DFT results

Formula & Case & Method & Remark & Migration energy barrier [eV] & Migration volume ΔV$_m$ = ∂E$_m$/∂P [Å3] \\
\hline
monoclinic hafnium dioxide & Ru hopping between interstitial positions, path: the lowest for long-range travel within one plane, charge +1 & r2SCAN & not checked against measurements & 3.21 & 14.3 \\